Calculated properties

With EAM (force field), we obtain for Co2MgTa (No. 225) a bulk modulus B of 134 GPa. Calculations on CdO4Rb2Ti (No. 82) (using the K2CdTiO4 cell parameters) with r²SCAN yield a bulk modulus B of 62 GPa. With PET-OMat-S (machine-learned potential), we obtain for Cr3RuAl4 (P4/mmm) a bulk modulus B of 125 GPa. With MACE-MPA-0 (machine-learned potential), we obtain for Mg3MnO4 (No. 47) a bulk modulus B of 138 GPa. Calculations on Ca2Ni3CuSnSi (P3m1) (on the lattice of Ca2Ni3CuSiGe) with GGA-PBEsol yield a bulk modulus B of 87 GPa. With r²SCAN, we obtain for NNbTi (No. 129) (using the ZrNbN cell parameters) a bulk modulus B of 121 GPa. Calculations on CuMo2Ti3 (No. 164) with MACE-MPA-0 (machine-learned potential) yield a bulk modulus B of 143 GPa. Calculations on Pt5InGe (P4/mmm) with MACE-MPA-0 (machine-learned potential) yield a bulk modulus B of 191 GPa. With HSE, we obtain for AgAu4Ga (No. 65) a bulk modulus B of 125 GPa. With WC, we obtain for half-Heusler hafnium nickel tin a bulk modulus B of 140 GPa. Calculations on Rb2Sb2TeSe3 (P1) with MACE-MPA-0 (machine-learned potential) yield a bulk modulus B of 12 GPa. Calculations on FeInMn6O2 (No. 225) with PET-OMat-S (machine-learned potential) yield a bulk modulus B of 71 GPa. With GGA-PBEsol, we obtain for C3NP2RhSr3 (No. 6) a bulk modulus B of 31 GPa. Calculations on Al5NbRh (No. 123) with GGA-PBEsol yield a bulk modulus B of 134 GPa. Calculations on CaCdOS (No. 186) with GGA-PBEsol yield a bulk modulus B of 71 GPa. Calculations on Cd3Hg2S5 (No. 44) with r²SCAN yield a bulk modulus B of 60 GPa. Calculations on Cd3Se2Te2Zn (No. 8) (ordered P1 structure with 50% unlike-atom pairs) with Stillinger-Weber (force field) yield a bulk modulus B of 52 GPa. With HSE, we obtain for CaLaAlSn (Amm2) a bulk modulus B of 49 GPa. With GFN1-xTB (tight binding), we obtain for SiSn (No. 186) a bulk modulus B of 64 GPa. Calculations on Ba2O6TlV (No. 148) (using the Ba2TlNbO6 cell parameters) with HSE (remark: doubtful) yield a bulk modulus B of 102 GPa. With r²SCAN+D3(BJ), we obtain for BrI3Mg4S2 (No. 8) a bulk modulus B of 27 GPa. Calculations on Co6GaMn5 (No. 65) with MACE-MPA-0 (machine-learned potential) yield a bulk modulus B of 179 GPa. With GGA-PBEsol, we obtain for AgAu3Nb6 (No. 38) a bulk modulus B of 188 GPa. With PET-OMAD-S+D3(BJ) (machine-learned potential), we obtain for KBiSSe (Cm) a bulk modulus B of 42 GPa.